Q: What does r2SCAN+rVV10 give for the reaction tBuCOOH → O2CtBu* + H* (by O-H scission; tBuCOOH = pivalic acid) on amorphous Al2O3 with 7.2 OH per 100 Å² of surface (cell footprint 1.11 nm²) (remark: one patch of a glass that a learned potential made; the slab has a lower form)?
A: The transition-state Bader charge of the reacting Al atom is 2.60 e and the transition-state Bader charge of the reacting H atom is 0.63 e.